Simulation summary

Q: What does WC give for a Cd atom occupying an Al lattice site (Cd_Al) in Ga2AlN3 (Cc, monoclinic) (sublattice concentration 1/6)?
A: The net spin moment of the cell is 0.926 μB and the largest spin moment on one atom is 0.181 μB.

Task: estimate the r²SCAN result for a neutral Ta interstitial (Ta_i) in TaWMoP3 (Pmm2, orthorhombic) (supercell of 48 atoms).
Answer: density of states within about 0.4 eV of the Fermi level 0.408 states/eV per atom